trigonal Sr3CoTa2O9 (P-3m1); r2SCAN+U; average volume per atom 12.9 Å³ per atom
tetragonal MnAgAl2 (P4/mmm); DFT (r2SCAN); average volume per atom 15.0 Å³ per atom
triclinic AgPI3 (P-1); r2SCAN+rVV10; average volume per atom 36.6 Å³ per atom
tetragonal KNaAl2Si2 (P4mm); DFT (r2SCAN); average volume per atom 23.3 Å³ per atom
KLiNpBr6 (P-31c); r2SCAN+rVV10; average volume per atom 33.5 Å³ per atom
tetragonal La2Ni3PtSn4 (P-4m2); DFT (r2SCAN); average volume per atom 20.9 Å³ per atom
monoclinic BaCuNpS4 (P21/m); DFT (r2SCAN); average volume per atom 22.6 Å³ per atom
tetragonal NaCaScF6 (P42nm); DFT (r2SCAN); average volume per atom 14.4 Å³ per atom
tetragonal NbNiAuAl (P4mm); DFT (r2SCAN); average volume per atom 14.8 Å³ per atom
tetragonal Nb5Pt4Au (P4/mmm); DFT (r2SCAN); average volume per atom 16.4 Å³ per atom
C9H14N2O2 (P-1); r2SCAN+rVV10; average volume per atom 8.0 Å³ per atom
cubic CrAg7 (Fm-3m); DFT (r2SCAN); average volume per atom 17.2 Å³ per atom
PtCuGa4 (P4/mmm); DFT (r2SCAN); average volume per atom 16.7 Å³ per atom
Ru2ZrSn (Fm-3m); DFT (r2SCAN); average volume per atom 16.6 Å³ per atom
Fr2AgGa3F12 (R-3m); DFT (r2SCAN); average volume per atom 16.2 Å³ per atom
orthorhombic CsMoSbO6 (Ima2); DFT (r2SCAN); average volume per atom 15.4 Å³ per atom
monoclinic MgAg2Zn2Ga2 (C2/m); DFT (r2SCAN); average volume per atom 16.7 Å³ per atom
rhombohedral NiSnF6·6H2O (R-3); r2SCAN+U+rVV10; average volume per atom 10.1 Å³ per atom
MnFeNb4O12 (P21); r2SCAN+U; average volume per atom 11.7 Å³ per atom
orthorhombic LaIr2Zn5 (Immm); DFT (r2SCAN); average volume per atom 17.9 Å³ per atom
monoclinic CoFeS4 (P2/m); DFT (r2SCAN); average volume per atom 13.9 Å³ per atom
trigonal Cs3KW2S8 (P-3m1); r2SCAN+rVV10; average volume per atom 33.2 Å³ per atom
monoclinic Rb3Ce2SnS6 (C2/m); r2SCAN+rVV10; average volume per atom 28.8 Å³ per atom
trigonal Hg3RuF6 (P-31m); DFT (r2SCAN); average volume per atom 16.4 Å³ per atom